BaAu10Sn in Pmmm / r2SCAN meta-GGA / NN Au–Au separation 2.78 Å / closest Au–Sn contact distance 2.94 Å / closest Ba–Au contact distance 3.35 Å
Ba3OS2 in No. 15 / r²SCAN+rVV10 / closest Ba–O contact distance 2.44 Å / closest Ba–S contact distance 3.13 Å
Y2Rh3CuGa4 in No. 115 / r2SCAN meta-GGA / closest Cu–Ga contact distance 2.47 Å / closest Rh–Ga contact distance 2.47 Å / closest Y–Rh contact distance 3.04 Å
strontium hexafluoroarsenate (Sr(AsF6)2) in No. 221 / r2SCAN meta-GGA / closest As–F contact distance 1.69 Å / closest Sr–F contact distance 2.64 Å
C20H16F8I4O4 in No. 2 / r²SCAN+rVV10 / closest C–H contact distance 1.09 Å / closest C–F contact distance 1.33 Å / NN C–C separation 1.39 Å / closest C–O contact distance 1.42 Å / closest C–I contact distance 2.08 Å
AgRhF6 in No. 2 / r2SCAN meta-GGA / closest Rh–F contact distance 1.88 Å / closest Ag–F contact distance 2.15 Å
Tl3AsBr6 in No. 14 / r²SCAN+rVV10 / closest As–Br contact distance 2.65 Å / closest Tl–Br contact distance 3.19 Å
Sr3Sb4S9 in No. 33 / r²SCAN+rVV10 / closest Sb–S contact distance 2.43 Å / closest Sr–S contact distance 3.01 Å
Sr2Sn2Bi in No. 127 / r²SCAN+rVV10 / NN Sn–Sn separation 2.86 Å / closest Sn–Bi contact distance 3.28 Å / closest Sr–Sn contact distance 3.37 Å
Ba3Mg3Sn8 in Immm / r2SCAN meta-GGA / NN Sn–Sn separation 2.92 Å / closest Mg–Sn contact distance 2.99 Å / closest Ba–Sn contact distance 3.64 Å
MgIn15Bi4 in P4/mmm / r²SCAN+rVV10 / NN In–In separation 3.13 Å / closest Mg–In contact distance 3.13 Å / closest In–Bi contact distance 3.22 Å
Eu2MgTaO6 in No. 14 / r2SCAN meta-GGA / closest Ta–O contact distance 1.99 Å / closest Mg–O contact distance 2.07 Å / closest Eu–O contact distance 2.38 Å
Mn2NbV3O12 in C2/m / r²SCAN+U / closest V–O contact distance 1.67 Å / closest Nb–O contact distance 1.82 Å / closest Mn–O contact distance 2.06 Å
Cs3LaY2S6 in No. 12 / r²SCAN+rVV10 / closest Y–S contact distance 2.78 Å / closest La–S contact distance 2.89 Å / closest Cs–S contact distance 3.42 Å
CsK2AsF6 in No. 14 / r2SCAN meta-GGA / closest As–F contact distance 2.04 Å / closest K–F contact distance 2.62 Å / closest Cs–F contact distance 2.80 Å
V3Mo2Rh in P4/mmm / r2SCAN meta-GGA / closest V–Mo contact distance 2.59 Å / closest V–Rh contact distance 2.66 Å
Ba2PtP3 in No. 14 / r²SCAN+rVV10 / NN P–P separation 2.17 Å / closest Pt–P contact distance 2.31 Å / closest Ba–P contact distance 3.28 Å
Ag3Cr2O8 in No. 64 / r2SCAN meta-GGA / closest Cr–O contact distance 1.64 Å / closest Ag–O contact distance 2.17 Å
SrPd2Ga in No. 166 / r2SCAN meta-GGA / closest Pd–Ga contact distance 2.54 Å / closest Sr–Pd contact distance 3.22 Å / closest Sr–Ga contact distance 3.30 Å
La2YZrO in P4/mmm / r²SCAN+rVV10 / closest Y–O contact distance 2.29 Å / closest La–O contact distance 2.61 Å / closest La–Zr contact distance 3.47 Å
iron borate (FeBO3) in No. 62 / r²SCAN+U / closest B–O contact distance 1.37 Å / closest Fe–O contact distance 2.00 Å
Sc3Ag2Zn9 in No. 71 / r2SCAN meta-GGA / NN Zn–Zn separation 2.39 Å / closest Ag–Zn contact distance 2.59 Å / closest Sc–Zn contact distance 2.92 Å
Mn2Au6Zn in No. 136 / r2SCAN meta-GGA / closest Au–Zn contact distance 2.67 Å / closest Mn–Au contact distance 2.78 Å
Hg3CrO5 in Pca21 / r²SCAN+U / closest Cr–O contact distance 1.61 Å / closest Hg–O contact distance 2.05 Å